Simulation summary

Task: estimate the r2SCAN+rVV10 result for the band of the skeletal bend at CH bonded to two C and Co (the higher in wavenumber of 2 such; 2 modes per cell) at the reacting site after the step aniline → NHPh* + H* (aniline dissociates at a bond to H) on Co(0001) (clean) (cell area 0.8 nm²) (remark: such values missed their lab check in r2SCAN+rVV10; the product may have lower forms).
Answer: lowest harmonic frequency in the band 568 cm-1 and highest harmonic normal-mode frequency within the band 582 cm-1

Q: What does r2SCAN+rVV10//rev-vdW-DF2 give for the splitting of surface-bound SiH₂I₂ into surface-bound SiHI₂ and H on the Ni/Si-terminated (111) face of NiSi already carrying 5.2 adsorbed iodine atoms per square nanometer (surface cell area 1.16 nm²) (remark: the same calculation in rev-vdW-DF2 missed its lab check on clean surfaces' barriers; it may split as it lands; the layer rearranges into a higher form than its reference, and a lower one may exist)?
A: The energy barrier for the surface reaction from the adsorbed initial state is 0.82 eV.

Task: estimate the RPBE//r2SCAN+rVV10 result for the removal of one surface atom as H2O(g) on reconstructed hydroxylated tetragonal SrTiO₃(001), SrO-terminated, with OH bridging two Sr and lattice OH, after adsorbing 3.3 HCl per nm² (1.21 nm² surface cell) (remark: not checked against measurements; a rebuilt layer, which a real surface needn't reach; an upper bound).
Answer: removal energy of the most easily removed site found, with surface species providing any ligands 0.31 eV

Q: What does ωB97M-V//ωB97X-D3(BJ) give for the gas-phase protolysis SiI2(CH3)2 + HI → SiI3CH3 + CH4 (remark: this method missed its lab check on activation energies)?
A: The enthalpy of activation at 298 K (singlet pathway, from separated reactants) is 189.2 kJ mol⁻¹.

Task: estimate the HSE06-D3(BJ)//r2SCAN+rVV10 result for the etch step (*C)3CH + CF3(g) → (*C)3C• + CHF3(g) (CF3• taking H) on H-terminated diamond(111), one H per top-layer C atom (0.88 nm² surface cell) (remark: its k-points omit Γ, so the gap may be too wide).
Answer: position of the slab's lowest empty electronic level after the step and loss of any gaseous product (vacuum level set to zero) -1.51 eV

Task: estimate the LAK on r2SCAN geometries result for an O atom (bonded to 2 In and 2 Zn at 1.99 to 2.17 Å) in indium zinc oxide (amorphous, 1 In per 1 Zn) (quenched structure 6, no defects) (remark: such values missed their lab check; a learned potential made the glass; the sign means little, as η is near 1).
Answer: ¹⁷O C_Q -2.50 MHz

Task: estimate the rev-vdW-DF2//r2SCAN+rVV10 result for the reaction H2Se(g) → SeH* + H* (dissociative adsorption; SeH goes to the Si adatom and H to the Si rest atom) at an adatom and the nearest rest atom (bare Si and bare Si) on clean Si(111)-2×2 with adatoms (1.54 nm² cell) (remark: not checked against measurements; its electronic state is in doubt; the surface has already gained unpaired spins).
Answer: adsorption energy before reaction, E(adsorbed) − E(separated) -0.22 eV

Q: What does r2SCAN molecular dynamics give for the recoil ejection of SiCl from the surface of Si₀.₅Ge₀.₅(100)-2×1:H (one per dimer atom) after H→Cl exchange at 0.8 per nm² (T = 0 K, supercell area 1.22 nm², one trajectory following a 8.045 eV outward normal recoil of the whole SiCl species, with its Si atom 1.94 Å deeper than the topmost atom and 3 Si–Ge bonds to the surface)?
A: The Δz of SiCl at 10.32 fs is 0.50 Å, the Δz of SiCl at 23.74 fs is 1.07 Å, the Δz of SiCl at 36.56 fs is 1.52 Å, the Δz of SiCl at 54.16 fs is 2.03 Å, the Δz of SiCl at 73.96 fs is 2.52 Å and the Δz of SiCl at 98.16 fs is 3.01 Å.

Task: estimate the PW6B95-D3(BJ)//ωB97X-D3(BJ) result for the gas-phase reaction Hf(N(CH3)2)3Cp + cyclo[OSiH2OSiH2] → Hf(OSiH2OSiH2(cyclo[CHCHCHCHCH]))(N(CH3)2)3 (second reactant: a molecular model of a siloxane ring of two Si; surface modeled: silica) (remark: not checked against measurements).
Answer: enthalpy change from reactants to products at 298 K -62.2 kJ mol⁻¹

Task: estimate the transition-state theory with Eckart tunneling on PBE0-D3(BJ)//ωB97X-D3(BJ) result for the gas-phase protolysis SiH(N(CH3)2)3 + HCOOH → Si(N(CH3)2)3(OCHO) + H2 (remark: the same calculation in ωB97M-V missed its lab check on rates).
Answer: log10 of the bimolecular rate constant in cm³/(molecule·s) at 100 °C (high-pressure limit) -30.1, log10 of the bimolecular rate constant in cm³/(molecule·s) at 200 °C (high-pressure limit) -27.0, log10 of the bimolecular rate constant in cm³/(molecule·s) at 300 °C (high-pressure limit) -25.0 and log10 of the bimolecular rate constant in cm³/(molecule·s) at 400 °C (high-pressure limit) -23.6

Task: estimate the r²SCAN result for a Pd_Li center in LiNbO3-type LiTaO₃.
Answer: r_min(Pd–O), charge state q = 0 2.13 Å, Pd off-site displacement, q = 0 0.12 Å, r_min(Pd–O), charge state q = -1 2.06 Å and Pd off-site displacement, q = -1 0.74 Å

Q: What does PW6B95-D3(BJ)//ωB97X-D3(BJ) give for the gas-phase ligand exchange MoOCl3 + Al(N(CH3)2)3 → MoO(N(CH3)2)Cl2 + Al(N(CH3)2)2Cl (remark: not checked against measurements)?
A: The enthalpy change from reactants to products at 298 K is -83.8 kJ mol⁻¹.

Q: What does RPBE//rev-vdW-DF2 give for Cu(hfac)(cod) adsorbed on Al-terminated θ-CuAl2(001) precovered with 13.7 H per nm² (1.83 nm² cell, cod: 1,5-cyclooctadiene, hfac: hexafluoroacetylacetonate) (remark: the same calculation in rev-vdW-DF2 missed its lab check on clean surfaces; the surface itself rearranges; the layer rearranges into a higher form than its reference, and a lower one may exist; an adsorbed state may be short-lived; it may split as it lands; a bond is so stretched that an adsorbate may be little more than its pieces; may include a further rebuilding of the surface; it binds differently on the clean surface)?
A: The change in adsorption energy relative to the clean surface (positive = weaker binding) is 0.29 eV.

Q: What does harmonic transition-state theory on r2SCAN+rVV10//rev-vdW-DF2 give for the surface dissociation step CH₃CH(CH₃)O* + * → CH₃CHCH₃* + O* on Si/Ti-terminated Ti₅Si₃(0001) (remark: the same calculation in rev-vdW-DF2 missed its lab check on barriers; run without spin, with rev-vdW-DF2's change with spin added; the program warned about an electronic state; an adsorbed atom has sunk below the surface)?
A: The log10 kb (s⁻¹ per site, unit coverages) at 300 °C is -13.6.

Task: estimate the GGA-PBEsol result for an individual O atom on the (100) surface of Ir (remark: not checked against measurements).
Answer: atomic adsorption energy with respect to the isolated atom (negative means binding) -5.513 eV

Q: What does LAK ΔSCF on r2SCAN geometries give for an O atom (neighbours Zn at 1.98 Å (which has 4 O), In at 2.10 Å (6 O), Zn at 2.11 Å (5 O), In at 2.15 Å (7 O)) in indium zinc oxide (amorphous, 2 In per 1 Zn) (quenched structure 4, no defects) (remark: not checked against measurements; a learned potential made the glass)?
A: The O 1s core-level binding energy shift relative to the O average in the defect-free film is -0.28 eV.

Q: What does rev-vdW-DF2 give for the band of the antisymmetric deformation of CH3 bonded to three Mo (mixed with the umbrella of CH3 bonded to three Mo; the lower in wavenumber of 2 such; one mode per cell) at the reacting site after the step GaMe3 → GaMe2* + Me* on bare Mo(110) (1.1 nm² cell) (remark: such values missed their lab check in r2SCAN+rVV10; the product may have lower forms)?
A: The harmonic wavenumber is 1251 cm-1.

Q: What does r²SCAN give for the Ti-F complex (substitutional Ti and off-center substitutional F on two Ru sites) in Ru (P6₃/mmc) (separated by 3.58 Å, their lattice sites by 4.27 Å, 3 host atoms adjacent to both, 3 Ru around F, 96-site supercell)?
A: The relaxation volume difference ΔΩ_rel (pair minus sum of isolated defects) is 0.0 Å^3, the largest displacement among the host lattice atoms is 0.05 Å, the partial charge on titanium from Bader analysis is 1.42 e, the shortest Ti-Ru interatomic distance is 2.64 Å, the displacement of Ti from the ideal lattice site is 0.03 Å and the partial charge on fluorine from Bader analysis is -0.67 e.

Task: estimate the r2SCAN molecular dynamics result for one impact of a neutral 50 eV Ar atom on monoclinic HfO₂(1̄11) after chlorination, with terminal and bridging Cl densities of 2.3 and 6.9 per nm² (incident along the normal, aimed at a point 0.1 Å from the highest Hf atom, on a line that passes 0.10 Å from Hf at the top and 1.27 Å from O 1.5 Å below the top, slab at 0 K, depths below the host's highest atom, negative above it) (remark: one trajectory, not a mean).
Answer: total kinetic energy of the slab atoms after 0.8 fs 0.00 eV, total kinetic energy of the slab atoms after 5 fs 0.00 eV, total kinetic energy of the slab atoms after 9.2 fs 0.00 eV, total kinetic energy of the slab atoms after 13.4 fs 0.06 eV, total kinetic energy of the slab atoms after 17.8 fs 0.49 eV and total kinetic energy of the slab atoms after 22.7 fs 2.36 eV

Q: What does HSE06 on r2SCAN geometries give for a Ga atom (neighbours O at 1.84, 1.84 and 1.85 Å; H at 1.63 Å; nearest metal In at 3.04 Å; 1.63 Å from the defect) at an O vacancy holding one H (charge +1; as H on metal; the missing O was bonded to 1 In, 2 Ga and 1 Zn; nearest metals Ga at 1.9 Å, In at 2.4 Å, Zn at 2.5 Å, Ga at 2.6 Å and Ga at 3.5 Å) in amorphous phase of In-Ga-Zn-O with 3:2:1 cation stoichiometry (remark: such values missed their lab check; a learned potential made the glass)?
A: The C_Q(⁷¹Ga) is -11.8 MHz and the electric field gradient asymmetry parameter is 0.52.

Task: estimate the r2SCAN + T-matrix and Boltzmann transport result for Br on O's site in ZnInGaO4 (R3m) (ordered model, (1 Ga + 3 Zn)-coordinated O site, charge +1, no free-carrier scattering, 1e20 defects/cm³, averaged over directions) (remark: this method missed its lab check on dopants that give free carriers; the real, disordered material conducts heat much less well).
Answer: phonon thermal conductivity at 300 K with the defect's mass mismatch but unchanged force constants 22.1 W m⁻¹ K⁻¹

Q: What does r²SCAN give for oxygen interstitial close to the amorphous HfO₂/amorphous SiO₂ interface (1.0 Å into amorphous HfO₂ from interface 2, bonded to 2 Hf + 1 O at charge +2 and to 2 Hf + 1 Si at charge -2) (remark: one site in one model; a metastable level in HSE06; the glass itself may hold the carrier; the same calculation in HSE06 missed its lab check)?
A: The (+2/+1) charge transition level above the VBM of amorphous HfO₂ is 0.64 eV.

Task: estimate the rev-vdW-DF2 result for O out-diffusion at the Rh(100) surface (O overlayer of areal density 10.4 nm⁻² (6 atoms per cell), most weakly held atom rising from its optimal site 2.15 to 4.3 Å beneath the surface to its optimal site no more than 2.15 Å beneath it, remainder left adsorbed) (remark: not checked against measurements; the layer reconstructs the surface, and other reconstructions may be lower; not the effective barrier, as the route passes a lower minimum that would trap the atom).
Answer: energy of the saddle point relative to the starting site, without zero-point energy 1.20 eV

Q: What does PBEsol on r2SCAN geometries give for an In_Mo center in Mo₃Al (Pm3̄n) (rich limits from the elemental reference phases or the onset of spontaneous vacancy formation, neglecting secondary compound phases) (remark: not checked against measurements)?
A: The In impurity formation energy in the Mo-rich limit, referenced to bulk In is 2.35 eV and the In impurity formation energy in the Al-rich limit, referenced to bulk In is 2.03 eV.

Q: What does GGA-PBEsol give for monoclinic (P21/c) HfO2 with Ga on 9.38% of the cation sites and V on 9.38% of the cation sites (stress-free, one quasi-random Hf26Ga3V3O64 cell) (remark: not checked against measurements)?
A: The shortest axis of the pseudocubic unit cell is 5.065 Å, the bpc (apc ≤ bpc ≤ cpc) is 5.080 Å and the longest pseudocubic lattice parameter is 5.312 Å.

Q: What does ωB97M-V/SMD//B3LYP-D4 give for OH⁻-induced Si–Si cleavage of Si(SiH₃)F₂-SiH₃ in water (cluster model for Si) (associative pathway, 6 additional explicit waters, etchant concentration 1 mol/L) (remark: this method missed its lab check)?
A: The Gibbs free energy of association of the separated reactants into the reactant complex at 25 °C is 17.5 kJ mol⁻¹, the ΔG of the first intermediate (adduct) vs. separated reactants at 25 °C is -57.8 kJ mol⁻¹, the ΔG(IM2) relative to isolated reactants (bond cleaved, new group on central atom, T = 25 °C) is -19.7 kJ mol⁻¹, the free energy at 25 °C of the third activated complex (2 hydrogen transfers) with the separated reactants taken as zero is -17.3 kJ mol⁻¹ and the ΔG of the product complex vs. separated reactants (25 °C) is -171.9 kJ mol⁻¹.

Task: estimate the r2SCAN+rVV10 result for a free-standing (101) film of 6 cation layers cut from tetragonal (P42/nmc) Hf0.5Zr0.5O2 (indexed on a 3.6 × 3.6 × 5.2 Å cell, Hf and Zr in alternate planes, bare, doped with 1 Be for Hf and 1 O vacancy per 45 Å² cell, dopants in the outermost cation layer) (remark: this method missed its lab check; the doped film is only metastable; the doped film is only metastable with the dopants in the middle; includes a rearrangement of a face with the dopants in the middle).
Answer: Be segregation energy relative to the film centre, negative when favourable -1.528 eV per Be

Task: estimate the harmonic transition-state theory on r2SCAN+rVV10//rev-vdW-DF2 result for the reaction (MeCp)* → cyclo[C(CH2)CHCHCHCH]* + H* on Al-terminated D023-ZrAl3(110) (remark: the same calculation in rev-vdW-DF2 missed its lab check on barriers).
Answer: decadic logarithm of the forward rate coefficient in s⁻¹ at 200 °C -0.8, decadic logarithm of the forward rate coefficient in s⁻¹ at 300 °C 1.5, decadic logarithm of the forward rate coefficient in s⁻¹ at 400 °C 3.1 and log10 kb (s⁻¹ per site, unit coverages) at 300 °C 3.7

Task: estimate the r2SCAN with a full core hole result for an O atom (neighbours Ga at 1.85 Å (which has 4 O), Zn at 2.01 Å (3 O), Zn at 2.07 Å (5 O), Ga at 2.13 Å (5 O); 2.76 Å from the defect) at an O vacancy (charge 0; the missing O was bonded to 1 Ga and 3 Zn; nearest metals Zn at 1.7 Å, Zn at 1.7 Å, Zn at 1.9 Å, Ga at 2.1 Å and Ga at 3.3 Å) in amorphous phase of In-Ga-Zn-O with 1:3:6 cation stoichiometry (broadened by 1 eV, energy scale aligned to the experimental peak of ZnO) (remark: not checked against measurements; a learned potential made the glass).
Answer: absolute height of the 1st of 3 peaks in the oxygen K-edge absorption spectrum 1.01 Mb, O K-edge XAS intensity at the top of peak 2 of 3 (as a cross section) 0.92 Mb and O K-edge XANES peak cross-section (peak 3 of 3) 0.37 Mb

Task: estimate the RPBE result for an O vacancy near the interface of SiO₂ on Si-strained Si₀.₇₅Ge₀.₂₅(001) (5.7 Å into the amorphous SiO2 from interface 1, total charge 0, reaction: Si-Si + a free H atom → Si• + H-Si, or a bridge of H) (remark: one path at one site in one model; the start is hardly a minimum; not checked against measurements).
Answer: ΔE‡ (forward) 0.04 eV and energy change of the reaction (products minus reactants) -1.09 eV

Task: estimate the r2SCAN+rVV10 result for the etch step (*Ge)2(*GeH)Ge• + C2F6(g) → (*Ge)2(*GeH)GeF + CF3(CF2)(g) (the dangling bond taking F from C2F6) on H-terminated Ge(100)-(2×1) (one H per dimer atom) (1.28 nm² surface cell).
Answer: ZPE correction to Ea (adsorbed state → TS) -0.09 eV, ZPE(TS) − ZPE(separated reactants) -0.07 eV, ΔZPE for reactant adsorption 0.01 eV and zero-point contribution to ΔE_rxn from separated reactants to separated products -0.07 eV

Q: What does HSE06 on r2SCAN geometries give for a Ga atom (neighbours O at 1.82, 1.82, 1.90 and 1.92 Å; nearest metal Ga at 2.65 Å; 3.52 Å from the defect) at an O vacancy (charge +2; the missing O was bonded to 2 Ga and 1 Zn; nearest metals Ga at 2.0 Å, Zn at 2.1 Å, Zn at 2.7 Å, Ga at 3.2 Å and Ga at 3.2 Å) in amorphous In-Ga-Zn oxide (In:Ga:Zn = 2:3:1) (remark: such values missed their lab check; a learned potential made the glass; includes a lasting rearrangement of the glass)?
A: The C_Q(⁷¹Ga) is 19.7 MHz and the electric field gradient asymmetry parameter is 0.13.